- amorphous phase of In-Ga-Zn-O with 2:3:1 cation stoichiometry, O atom (neighbours In at 2.08 Å (which has 6 O), In at 2.13 Å (5 O), In at 2.14 Å (6 O)), pristine structure from quench run 1, 1 eV line broadening, absolute energy scale set by the measured peak of ZnO: r²SCAN with a full core hole (remark: such values missed their lab check; a learned potential made the glass) onset of the O K-edge absorption (where the cross-section reaches 0.25 Mb) 531.14 eV, centroid of the O K-edge absorption (over 528 to 548 eV) 538.26 eV, peak energy of the O K-edge absorption (1st of 2 peaks) 532.5 eV, peak energy of the O K-edge absorption (2nd of 2 peaks) 536.4 eV
- surface-hydroxylated m-ZrO2(001) having 7.5 bridging hydroxyls (OH) per nm² and then taking up 3.7 HF/nm², periodic surface cell, 1.07 nm² in area: r²SCAN+rVV10 (remark: from a provisional projection) mean H-O ICOHP (added H bonded to 1 O) -9.28 eV, mean H-O bond order ICOBI (added H bonded to 1 O) 0.78
- C (Fd-3m, #227), oxygen on the carbon site at the undissociated 60° dislocation, Burgers vector 1/2⟨110⟩, line along ⟨110⟩, glide plane (111), core structure: glide set, with a 5/7 ring and its core atoms paired along the line, one defect per 10.1 Å of line: HSE06 on r²SCAN geometries (remark: not checked against measurements) most stable charge state (at the core, Fermi level at mid-gap) 0.00 e, most stable charge state (in the bulk, Fermi level at mid-gap) 0.00 e, transition level above the bulk valence band (+1/0, at the core) 1.39 eV, transition level above the bulk valence band (0/-1, at the core) 3.42 eV, transition level above the bulk valence band (+2/+1, in the bulk) 0.30 eV, transition level above the bulk valence band (+1/0, in the bulk) 2.06 eV
- decomposition of SiH2I2* to SiH2I* + I* over silicon-terminated NiSi2(111) with preadsorbed chlorine (7.8 atoms/nm²), slab area 1.15 × 10⁻¹⁴ cm² per cell: harmonic transition-state theory on rev-vdW-DF2 (remark: this method missed its lab check on clean surfaces' barriers; the surface itself rearranges; the layer rearranges into a higher form than its reference, and a lower one may exist; the barrier may be too high, as the path starts above the reactants' lowest state) log10 of the backward rate constant in s⁻¹ (300 °C, per site at unit coverages) 4.2
- Cu (Fm-3m), Ir-H pair (Ir on Cu's site and interstitial H), 108-site supercell, 1.74 Å apart, sharing 4 host neighbours, H beside 5 Cu: DFT (r2SCAN) (remark: not checked against measurements) binding energy (positive if they attract) 0.140 eV
- wurtzite GaN (P63mc), Fe on Ga's site next to Si on Ga's site, charge +1, spin 5/2, about C1 symmetry, nucleus: Si with 4 N at 1.77 to 1.79 Å, part of the defect, 3.18 Å from the atom with the most spin: r²SCAN on HSE06 geometries (remark: the isotropic part lacks core polarization) isotropic ²⁹Si hyperfine coupling a -2.33 MHz, axial ²⁹Si hyperfine coupling b (A∥ = a + 2b) -0.46 MHz
- gas-phase reaction Mo(N(CH3)2)4 + cyclo[OSiH2OSiH2] → Mo(OSiH2OSiH2N(CH3)2)(N(CH3)2)3, second reactant: a molecular model of a siloxane ring of two Si; surface modeled: silica: PW6B95-D3(BJ)//ωB97X-D3(BJ) (remark: not checked against measurements; part of the path wasn't followed, so the barrier may be higher) transition-state enthalpy at 298 K (relative to the separated reactants, singlet path, step 2 of 2) -73.2 kJ/mol
- interstitial F in amorphous In-Ga oxide (In:Ga = 1:1), mean over sites, Fermi level at the conduction band minimum, against ½F2: HISS (remark: a learned potential made the glass; not checked against measurements) formation energy (charge -1) -3.59 eV
- silicon vacancy near the interface of SiO2 with the two polar faces of 4H-SiC in model 3, 3.2 Å from interface 1 toward the 4H-SiC bulk, Si face (0001) of 4H-SiC in contact with SiO2, C-coordinated site, CN = 4: TASK (remark: one site in one model; a metastable level in HSE06; the defect moves or rebonds away from this site; the same calculation in HSE06 missed its lab check) transition level above valence band of 4H-SiC (+1/-1) 1.13 eV
- gaseous NbOBr2, name: dibromooxoniobium: G0W0@ωB97X-D3(BJ)//ωB97X-D3(BJ) (remark: not checked against measurements) binding energy of occupied level 1 (counted from the highest, with levels of like energy grouped) 9.1 eV, binding energy of occupied level 2 (counted from the highest, with levels of like energy grouped) 11.3 eV, binding energy of occupied level 3 (counted from the highest, with levels of like energy grouped) 11.4 eV, binding energy of occupied level 4 (counted from the highest, with levels of like energy grouped) 11.5 eV, binding energy of occupied level 5 (counted from the highest, with levels of like energy grouped) 11.7 eV, binding energy of occupied level 6 (counted from the highest, with levels of like energy grouped) 11.9 eV
- the gas-phase ligand exchange GaH2(CH3) + AlH3 → GaH3 + AlH2(CH3): transition-state theory with Eckart tunneling on CCSD(T)//ωB97X-D3(BJ) (remark: not checked against measurements; overstated, as the saddle lies below the reactants; the pair may be trapped as a complex; its basis overbinds saddles with such heavy atoms, so the barrier is probably too low) log10 of the rate constant in cm³ molecule⁻¹ s⁻¹ (100 °C, high-pressure limit) -9.4, log10 of the rate constant in cm³ molecule⁻¹ s⁻¹ (200 °C, high-pressure limit) -9.6, log10 of the rate constant in cm³ molecule⁻¹ s⁻¹ (300 °C, high-pressure limit) -10.0, log10 of the rate constant in cm³ molecule⁻¹ s⁻¹ (400 °C, high-pressure limit) -10.4
- 3R-MoS2, scandium at the molybdenum position: r²SCAN+rVV10 with HSE06 band edges (remark: less sure for a partly filled d or f shell; this method missed its lab check) transition level above valence band (-1/-2) 0.88 eV, transition level below conduction band (-1/-2) 0.55 eV
- bare IrO2(110) surface, etch step SF6(g) → 3 F (each on 1 Ir) + SF3 (on 1 O) (SF6 breaking its S-F bond), periodic surface cell, 1.20 nm² in area: RPBE//r²SCAN+rVV10 (remark: not checked against measurements; a structure isn't fully relaxed; its electronic state is in doubt) reverse barrier 3.73 eV
- w-AlN, hafnium at the aluminum position adjacent to calcium at the aluminum position, charge 0, atom: Ca with 4 N at 2.19 to 2.23 Å, part of the defect: r²SCAN ΔSCF (remark: such values missed their lab check, which had only other elements) core-level Ca 2p binding-energy shift (relative to Ca on Al's site at charge -1) 0.64 eV, initial-state part of the Ca 2p shift (relative to Ca on Al's site at charge -1) 0.66 eV, final-state (screening) part of the Ca 2p shift (relative to Ca on Al's site at charge -1) -0.02 eV
- ZnO(0001) (wurtzite, hydroxylated, 5.6 bridging OH/nm²), surface Zn atom (bonded to 4 O; 1.2 Å below the adsorbate-free surface's top heavy atom; one of 3 alike) beside reacted B2H6 (rearranged), adsorption density 0.92 nm⁻²: PBEsol ΔSCF on r²SCAN+rVV10 geometries (remark: its lab check passed, but had no case like this; the slab has an unscreened polarization field; the slab's own field lowers the top's lines by roughly 0.2 eV against the substrate's; its calibration, in a metal, may not carry over; other products may be lower) core-level Zn 2p3/2 binding energy (from the vacuum level of the adsorbate-free surface, calibrated to one measured line) 1024.48 eV
- the reaction Al(acac)Cl2* → Al(acac)Cl* + Cl* on Al-terminated NiAl(100), acac: acetylacetonate: rev-vdW-DF2 (remark: this method missed its lab check; an adsorbate has partly split) activation barrier from the adsorbed reactant 0.07 eV